{"formula": "SiO₂/Si(001) (model 3)", "case": "Si atom (bonded to 1 H at 1.47 Å and 3 Si at 2.32 to 2.33 Å; bonded to the added H; 2.1 Å into the Si from the interface) at a Si vacancy with added 4 H (charge 0; 3.4 Å into the Si from the interface) in a stack", "xc": "HSE06 ΔSCF", "remark": "atoms' shifts narrowly missed their lab check; one small model of the interface; the frozen core made Si's shifts 12% too large in test molecules", "Si 2p core-level shift relative to the mean binding energy inside defect-free Si [eV]": -0.19}
{"formula": "Si(001)–Si₃N₄ interface", "case": "Si atom (bonded to 4 N at 1.72 Å; 2.3 Å from the defect's centre; 1.0 Å into the amorphous Si3N4 from the interface) at interstitial H (charge 0; spin moment 1 μB; 0.3 Å into the Si from the interface) in a stack", "xc": "HSE06 ΔSCF", "remark": "atoms' shifts narrowly missed their lab check; one small model of the interface; the mean of any spin-split line; the H stays a proton, with its electrons on the stack's own atoms; the frozen core made Si's shifts 12% too large in test molecules", "Si 2p core-level shift relative to the same atom in the defect-free structure [eV]": 0.02}
{"formula": "SiO₂-covered 4H-SiC(112̄0)", "case": "Si atom (bonded to 3 O at 1.62 to 1.63 Å and 1 Si at 2.35 Å; 1.3 Å from the defect's centre; 5.1 Å into the amorphous SiO2 from the interface) at an O vacancy (charge 0; 4.4 Å into the amorphous SiO2 from the interface) in a stack", "xc": "r²SCAN ΔSCF on HSE06 geometries", "remark": "atoms' shifts narrowly missed their lab check; one small model of the interface; the frozen core made Si's shifts 12% too large in test molecules", "Si 2p core-level shift relative to the same atom in the defect-free structure [eV]": -0.54}
{"formula": "diamond cubic Si", "case": "Niᵢ-Se_Si pair, charge +2, atom: Si with 3 Si at 2.35 Å and 1 Se at 2.49 Å, 2.5 Å from the defect", "xc": "r²SCAN ΔSCF", "remark": "such values missed their lab check; one k-point can split like atoms by about 0.3 eV; the frozen core may make Si's shifts 10 to 20% too large; less sure, as charge may have moved towards the hole", "binding-energy shift of the Si 2p photoemission peak from its position in the defect-free material [eV]": 1.31, "final-state term of the Si 2p CLS (referenced to the defect-free bulk) [eV]": -0.12}
{"formula": "(001)-oriented monoclinic HfO₂ on amorphous SiO₂", "case": "Si atom (bonded to 4 O at 1.61 to 1.65 Å; 2.6 Å from the defect's centre; 1.2 Å into the amorphous SiO2 from the interface) at an O vacancy (charge +2; 0.6 Å into the amorphous SiO2 from the interface) in a stack", "xc": "r²SCAN ΔSCF on HSE06 geometries", "remark": "atoms' shifts narrowly missed their lab check; one small model of the interface; the frozen core made Si's shifts 12% too large in test molecules", "Si 2p core-electron binding energy shift (ΔCEBE), zeroed at the interior average of the amorphous SiO₂ film without the defect [eV]": 0.32}
{"formula": "Si(110)/SiO₂/HfO₂ stack", "case": "Si atom (bonded to 3 O at 1.63 to 1.73 Å; 1.4 Å from the defect's centre; 0.9 Å into the amorphous SiO2 from the SiO2/HfO2 interface nearest the channel's upper face) at an O vacancy (charge 0; 1.0 Å into the amorphous SiO2 from the SiO2/HfO2 interface nearest the channel's upper face) in a stack", "xc": "HSE06 ΔSCF", "remark": "atoms' shifts narrowly missed their lab check; one small model of the interface; the frozen core made Si's shifts 12% too large in test molecules", "Si 2p core-level shift relative to the same atom in the defect-free structure [eV]": -1.29}
{"formula": "4H-SiC", "case": "S_C-Be_Si pair, 4H polytype, charge 0, on the C site with 4 Si at 1.89 Å and the Si site with 4 C at 1.89 to 1.90 Å, atom: Si with 3 C at 1.84 Å and 1 S at 2.17 Å, 2.2 Å from the defect", "xc": "HSE06 ΔSCF on r²SCAN geometries", "remark": "such values missed their lab check; the frozen core may make Si's shifts 10 to 20% too large", "ΔE_B(Si 2p) relative to the same site in the perfect lattice [eV]": 0.62, "Si 2p XPS chemical shift vs. the mean of all silicon sites in the defect-free crystal [eV]": 0.60}
{"formula": "Si(001)–Si₄O₅N₂ interface", "case": "Si atom (bonded to 1 F at 1.62 Å, 1 O at 1.62 Å and 2 Si at 2.32 to 2.35 Å; bonded to the added F; 1.1 Å into the Si from the interface) at a regular Si-Si bond with added F (charge 0; spin moment 1 μB; 0.9 Å into the Si from the interface) in a stack", "xc": "PBEsol ΔSCF on HSE06 geometries", "remark": "atoms' shifts narrowly missed their lab check; one small model of the interface; the mean of any spin-split line; a bond of the stack has broken; the frozen core made Si's shifts 12% too large in test molecules", "Si 2p core-level shift relative to the same atom in the defect-free structure [eV]": 0.77}
{"formula": "Si(001)/SiO₂/ZrO₂ stack", "case": "Si atom (bonded to 1 H at 1.72 Å and 4 Si at 2.33 to 2.53 Å; bonded to the added H; 7.4 Å into the Si from the Si/SiO2 interface at the channel's upper face) at interstitial H (charge -1; 7.4 Å into the Si from the Si/SiO2 interface at the channel's lower face) in a stack", "xc": "r²SCAN ΔSCF on HSE06 geometries", "remark": "atoms' shifts narrowly missed their lab check; one small model of the interface; the frozen core made Si's shifts 12% too large in test molecules", "Si 2p core-level shift relative to the mean binding energy inside defect-free Si [eV]": -0.43}
{"formula": "fully strained Si₀.₅Ge₀.₅ on Si(001)", "case": "Si atom (bonded to 4 Si at 2.34 to 2.60 Å; 2.1 Å from the defect's centre; 7.7 Å into the Si0.5Ge0.5 from the other interface) at a Ge vacancy (charge -2; 7.8 Å into the Si0.5Ge0.5 from the interface) in a stack", "xc": "HSE06 ΔSCF", "remark": "atoms' shifts narrowly missed their lab check; one small model of the interface; the frozen core made Si's shifts 12% too large in test molecules", "Si 2p core-level shift relative to the same atom in the defect-free structure [eV]": -0.72}
{"formula": "HfO₂/SiO₂ on strained Si₀.₇₅Ge₀.₂₅(001) with the in-plane lattice constant of Si", "case": "Si atom (bonded to 3 Si at 2.35 to 2.41 Å; 2.2 Å from the defect's centre; 7.3 Å into the Si0.75Ge0.25 from the Si0.75Ge0.25/SiO2 interface at the channel's lower face) at a Si vacancy (charge -1; spin moment 1 μB; 7.3 Å into the Si0.75Ge0.25 from the Si0.75Ge0.25/SiO2 interface at the channel's upper face) in a stack", "xc": "PBEsol ΔSCF on HSE06 geometries", "remark": "atoms' shifts narrowly missed their lab check; one small model of the interface; the alloy is an ordered stand-in; the mean of any spin-split line; includes a move of the unpaired electrons, which photoemission may not show; the frozen core made Si's shifts 12% too large in test molecules", "Si 2p core-level shift relative to the same atom in the defect-free structure [eV]": -0.76}
{"formula": "Si₃N₄ with an overlayer of SiO₂", "case": "Si atom (bonded to 4 N at 1.67 to 1.90 Å; 3.3 Å from the defect's centre; 2.4 Å into the amorphous Si3N4 from the interface) at a Si dangling bond (backed by three N) with Al in place of the Si (charge +2; 1.4 Å into the amorphous Si3N4 from the interface) in a stack", "xc": "r²SCAN ΔSCF on HSE06 geometries", "remark": "atoms' shifts narrowly missed their lab check; one small model of the interface; atoms move off their sites; a final state kept from drawing electrons into an empty level; the frozen core made Si's shifts 12% too large in test molecules", "Si 2p core-level shift relative to the same atom in the defect-free structure [eV]": 1.37}
{"formula": "a-Al₂O₃/a-SiO₂ stack", "case": "Si atom (bonded to 3 O at 1.63 to 1.67 Å and 1 Si at 2.37 Å; 1.4 Å from the defect's centre; 2.5 Å into the amorphous SiO2 from the interface) at an O vacancy (charge 0; 3.1 Å into the amorphous SiO2 from the interface) in a stack", "xc": "HSE06 ΔSCF", "remark": "atoms' shifts narrowly missed their lab check; one small model of the interface; the frozen core made Si's shifts 12% too large in test molecules", "Si 2p core-level shift relative to the same atom in the defect-free structure [eV]": -0.64}
{"formula": "SiO₂ on the (001) surface of Si₀.₇₅Ge₀.₂₅ constrained in plane to the silicon lattice", "case": "Si atom (bonded to 3 O at 1.62 to 1.65 Å and 1 Si at 2.56 Å; 1.3 Å from the defect's centre; 1.7 Å into the amorphous SiO2 from the interface) at an O vacancy (charge 0; 2.2 Å into the amorphous SiO2 from the interface) in a stack", "xc": "r²SCAN ΔSCF on HSE06 geometries", "remark": "atoms' shifts narrowly missed their lab check; one small model of the interface; the alloy is an ordered stand-in; the frozen core made Si's shifts 12% too large in test molecules", "Si 2p core-level shift relative to the same atom in the defect-free structure [eV]": -0.59}
{"formula": "atomistic model 2 of the all-amorphous SiO₂-on-InGaZnO₄ stack", "case": "Si atom (bonded to 3 O at 1.62 to 1.63 Å and 1 Si at 2.37 Å; 1.2 Å from the defect's centre; 5.2 Å into the amorphous SiO2 from the interface) at an O vacancy (charge 0; 5.7 Å into the amorphous SiO2 from the interface) in a stack", "xc": "HSE06 ΔSCF", "remark": "atoms' shifts narrowly missed their lab check; one small model of the interface; the frozen core made Si's shifts 12% too large in test molecules", "Si 2p core-electron binding energy shift (ΔCEBE), zeroed at the interior average of the amorphous SiO₂ film without the defect [eV]": -0.65}